DFT results

Crystal, Space group, Method, Result
CsSrSb, P4/nmm, HSE06 hybrid DFT, computed least direct gap 2.06 eV; computed band gap with spin-orbit coupling 1.91 eV
K2Lu2HfO6, No. 12, HSE06 hybrid DFT, computed least direct gap 5.79 eV
BiMg2VO6, No. 63, HSE06 hybrid DFT, computed least direct gap 4.68 eV; computed band gap with spin-orbit coupling 4.35 eV
Mg3Cu4CdP4, No. 6, HSEsol, computed least direct gap 1.01 eV; computed band gap with spin-orbit coupling 0.13 eV; density 5.26 g/cm³; energy above competing phases 24 meV/atom